DFT results

Task: estimate the HSE06 on r2SCAN geometries result for an O atom (bonded to 2 Ga and 2 Zn at 1.88 to 2.23 Å) in low-density non-crystalline InGaZnO4 (mass density 5.53 g/cm³) (defect-free, quenched sample 2) (remark: such values missed their lab check; a learned potential made the glass).
Answer: oxygen-17 quadrupolar coupling C_Q 4.07 MHz